Simulation summary

Calculations on neutral Hf on the Ta site (site 1 of 2) in orthorhombic ordered Hf0.5Zr0.5TaSi2 (Pmm2, no. 25) (simulation box of 32 atoms) with DFT-r2SCAN yield a mean outward relaxation of the nearest neighbours around the defect of 0.041 Å and a maximum change in position of a host atom of 0.117 Å.
With DFT-PBEsol, we obtain for a neutral vacant Si site (next to 3 Mo, 5 Si and 2 W) in orthorhombic tungsten molybdenum silicide (W2MoSi6) (Fmmm, no. 69) (simulation box of 27 atoms) a mean outward relaxation of the nearest neighbours around the defect of -0.006 Å and a maximum change in position of a host atom of 0.127 Å.
With DFT-PBEsol, we obtain for a neutral N vacancy (site 1 of 3) in Ga2Al2N3As (Pm) (32-atom cell) a mean outward relaxation of the nearest neighbours around the defect of -0.099 Å and a maximum change in position of a host atom of 1.350 Å.
With DFT-PBEsol, we obtain for a neutral vacant C site in hexagonal scandium niobium indium carbide (ScNbInC) (P-6m2, no. 187) (simulation box of 32 atoms) a mean outward relaxation of the nearest neighbours around the defect of 0.052 Å and a maximum change in position of a host atom of 0.063 Å.